First-principles data

## amorphous oxide with a metal composition of In:Ga:Zn = 5:1:6, nearest metal to an H on metal at an O vacancy holding one H (charge -1; with two electrons trapped on metals)
r2SCAN ΔSCF results
remark: not checked against measurements; a learned potential made the glass; most sites may ionize in a larger cell; some sites include a lasting rearrangement of the glass; most sites are probably less stable than at charge +1
1-standard-deviation spread of the In 3d XPS chemical shift over the 8 sites at which that atom is indium: 0.23 eV

## amorphous In-Ga-Zn oxide (In:Ga:Zn = 3:1:1), nearest metal to an H on metal at interstitial H (charge -1)
r2SCAN ΔSCF results
remark: not checked against measurements; a learned potential made the glass; some sites aren't minima in HSE06; some sites include a lasting rearrangement of the glass; most sites probably have a lower form
1-standard-deviation spread of the In 3d XPS chemical shift over the 18 sites at which that atom is indium: 0.18 eV

## a-In-Zn-O (cation ratio In:Zn = 2:1), metal with a share of the trapped electrons at an O vacancy holding one H (charge -1; with two electrons trapped on metals)
LAK ΔSCF on r2SCAN geometries results
remark: not checked against measurements; a learned potential made the glass; most sites may ionize in a larger cell; some sites aren't minima in HSE06; some sites include a lasting rearrangement of the glass; most sites are probably less stable than at charge +1
1-standard-deviation spread of the In 3d XPS chemical shift over the 32 sites at which that atom is indium: 0.19 eV
1-standard-deviation spread of the Zn 2p XPS chemical shift over the 5 sites at which that atom is zinc: 0.28 eV